Simulation summary

When W at the Hf position (W_Hf) in ferroelectric orthorhombic hafnia (charge +1, spin 1/2, about C1 symmetry, nucleus: Hf with 7 O at 2.03 to 2.30 Å, 3.93 Å from the atom with the most spin) is calculated with HSE (remark: hardly checked against measurements for such a metal; the electron may be partly the host's own; the isotropic part lacks core polarization), the smallest-magnitude principal value of the ¹⁷⁷Hf hyperfine tensor is 5.01 MHz, the intermediate-magnitude principal value of the ¹⁷⁷Hf hyperfine tensor is 5.11 MHz and the ¹⁷⁷Hf principal hyperfine coupling constant (largest in magnitude) is 6.75 MHz.